Simulation summary

We ran HISS on substitutional Sn on the In site complexed with substitutional N on the O site (SnIn–NO) in IGZO (P2/m) (ordered cations, In site: 6 O, ⟨d⟩ = 2.19 Å, O site: 1 Ga + 3 In, ⟨d⟩ = 2.15 Å, M = 1 μB (q = +3) and 2 μB (q = +2), metastable state for q = +2) (remark: it has rearranged away from the named sites; one charge is never the lowest (negative U); the pair isn't bound at some charges; one vibration describes it poorly; such barriers missed their lab check, and real ones can be far lower) and found that its height of the crossing point above the initial-state minimum in the configuration coordinate diagram, hole capture at q = +2 is 1.17 eV.
When Li on Ga's site next to a vacancy of O in beta-Ga2O3 (C2/m) (on the O site with 3 Ga neighbours at a mean 1.91 Å and the Ga site with 6 O neighbours at a mean 2.00 Å, net spin 1 μB at charge -1 and 0 μB at charge -2, in a metastable form at charge -2) is calculated with r2SCAN (remark: one charge is never the lowest (negative U); the host also self-traps holes; from an extrapolated curve; such barriers missed their lab check, and real ones can be far lower), the height of the crossing point above the initial-state minimum in the configuration coordinate diagram, hole capture at q = -2 is 0.24 eV.
When Ni on Ti's site in anatase TiO2 (I41/amd) (net spin 2 μB at charge +2 and 1 μB at charge +1) is calculated with DD-r²SCAN (remark: the same atoms are lower as another defect; from an extrapolated curve; such barriers missed their lab check, and real ones can be far lower), the classical electron-capture energy barrier from the crossing of the configuration-coordinate curves, initial charge +2 is 1.01 eV and the electron capture barrier from Marcus theory (initial charge state +2) is 0.82 eV.
When substitutional W on the In site (WIn) in indium phosphide (spin-polarized, total moment 2 μB at charge state +1 and 1 μB at charge state 0) is calculated with r2SCAN (remark: such barriers missed their lab check, and real ones can be far lower), the classical electron-capture energy barrier from the crossing of the configuration-coordinate curves, initial charge +1 is 0.00 eV, the electron capture barrier from Marcus theory (initial charge state +1) is 0.00 eV and the activation barrier for capture of a hole at charge 0, Marcus model is 2.35 eV.
We ran r2SCAN on substitutional Sc on the Si site (ScSi) in β-silicon carbide (spin-polarized, total moment 0 μB at charge state +1 and 1 μB at charge state 0) (remark: the spin is unsure; may be a broken-symmetry spin state; one charge would lose its carrier to a band; such barriers missed their lab check, and real ones can be far lower) and found that its height of the crossing point above the initial-state minimum in the configuration coordinate diagram, hole capture at q = 0 is 0.18 eV.
When F on O's site in wurtzite BeO (P63mc) (net spin 1 μB at charge -2 and 0 μB at charge -3, in a metastable form at charge -3) is calculated with HISS (remark: one charge is never the lowest (negative U); such barriers missed their lab check, and real ones can be far lower), the classical electron-capture energy barrier from the crossing of the configuration-coordinate curves, initial charge -2 is 0.12 eV and the electron capture barrier from Marcus theory (initial charge state -2) is 0.07 eV.
When a missing N atom complexed with substitutional C on the N site (VN–CN) in beta-silicon nitride (P63/m) (3-fold Si-coordinated N site (mean distance 1.74 Å) and 3-fold Si-coordinated N site (mean distance 1.74 Å), total magnetic moment 1 μB for q = -1 and 0 μB for q = -2, metastable configuration for q = -1) is calculated with HISS (remark: the pair isn't bound at some charges; such barriers missed their lab check, and real ones can be far lower), the classical electron-capture energy barrier from the crossing of the configuration-coordinate curves, initial charge -1 is 0.70 eV, the electron capture barrier from Marcus theory (initial charge state -1) is 0.47 eV and the activation barrier for capture of a hole at charge -2, Marcus model is 2.28 eV.
We ran DD-r²SCAN on C on O's site next to P on Si's site in alpha-quartz SiO2 (P3221) (net spin 1 μB at charge 0 and 0 μB at charge -1) (remark: such barriers missed their lab check, and real ones can be far lower) and found that its classical electron-capture energy barrier from the crossing of the configuration-coordinate curves, initial charge 0 is 1.13 eV and its electron capture barrier from Marcus theory (initial charge state 0) is 1.04 eV.
We ran DD-r²SCAN on a vacancy of Al in θ-Al2O3 (C2/m) (on the Al site with 4 O neighbours at a mean 1.77 Å, net spin 2 μB at charge -1 and 1 μB at charge -2, in a metastable form at charge -2) (remark: from an extrapolated curve; such barriers missed their lab check, and real ones can be far lower) and found that its classical electron-capture energy barrier from the crossing of the configuration-coordinate curves, initial charge -1 is 1.89 eV and its height of the crossing point above the initial-state minimum in the configuration coordinate diagram, hole capture at q = -2 is 0.85 eV.
When substitutional Sc on the Sn site (ScSn) in rutile tin dioxide (spin-polarized, total moment 1 μB at charge state 0 and 0 μB at charge state -1) is calculated with DD-r²SCAN (remark: such barriers missed their lab check, and real ones can be far lower), the classical electron-capture energy barrier from the crossing of the configuration-coordinate curves, initial charge 0 is 0.35 eV.
When a missing Ga atom complexed with substitutional O on the N site (VGa–ON) in gallium nitride (spin-polarized, total moment 2 μB at charge state 0 and 1 μB at charge state -1) is calculated with HISS (remark: the spin is unsure; from an extrapolated curve; such barriers missed their lab check, and real ones can be far lower), the classical electron-capture energy barrier from the crossing of the configuration-coordinate curves, initial charge 0 is 0.68 eV and the height of the crossing point above the initial-state minimum in the configuration coordinate diagram, hole capture at q = -1 is 0.56 eV.
When Ge on Si's site next to interstitial Si in diamond cubic Si (Fd-3m) (net spin 0 μB at charge +2 and 1 μB at charge +1) is calculated with r2SCAN (remark: one charge is never the lowest (negative U); from an extrapolated curve; such barriers missed their lab check, and real ones can be far lower), the classical electron-capture energy barrier from the crossing of the configuration-coordinate curves, initial charge +2 is 0.10 eV.
When an interstitial H atom complexed with substitutional Ca on the Hf site (H_i–Ca_Hf) in baddeleyite-type hafnia (spin-polarized, total moment 1 μB at charge state 0 and 0 μB at charge state -1) is calculated with HISS (remark: one charge is never the lowest (negative U); such barriers missed their lab check, and real ones can be far lower), the classical electron-capture energy barrier from the crossing of the configuration-coordinate curves, initial charge 0 is 2.20 eV.
When Sb on N's site in wurtzite AlN (P63mc) (net spin 1 μB at charge +5 and 0 μB at charge +4, in a metastable form at charge +4) is calculated with r2SCAN (remark: one charge is never the lowest (negative U); the spin is unsure; an unsure charge correction; one vibration describes it poorly; such barriers missed their lab check, and real ones can be far lower), the height of the crossing point above the initial-state minimum in the configuration coordinate diagram, hole capture at q = +4 is 0.24 eV and the activation barrier for capture of a hole at charge +4, Marcus model is 0.16 eV.
We ran HSE06 on substitutional Si on the Hf site (SiHf) in HZO (Pc) (spin-polarized, total moment 1 μB at charge state -1 and 0 μB at charge state -2) (remark: such barriers missed their lab check, and real ones can be far lower) and found that its classical electron-capture energy barrier from the crossing of the configuration-coordinate curves, initial charge -1 is 0.04 eV and its electron capture barrier from Marcus theory (initial charge state -1) is 0.06 eV.
When substitutional Rh on the Ge site (RhGe) in tetragonal germania (spin-polarized, total moment 1 μB at charge state 0 and 0 μB at charge state -1) is calculated with DD-r²SCAN (remark: such barriers missed their lab check, and real ones can be far lower), the classical electron-capture energy barrier from the crossing of the configuration-coordinate curves, initial charge 0 is 1.04 eV, the electron capture barrier from Marcus theory (initial charge state 0) is 1.08 eV, the height of the crossing point above the initial-state minimum in the configuration coordinate diagram, hole capture at q = -1 is 0.94 eV and the activation barrier for capture of a hole at charge -1, Marcus model is 0.88 eV.